DFT results

When bismuth platinate pyrochlore is calculated with r2SCAN (remark: has imaginary modes), the highest polar longitudinal frequency is 620 cm-1.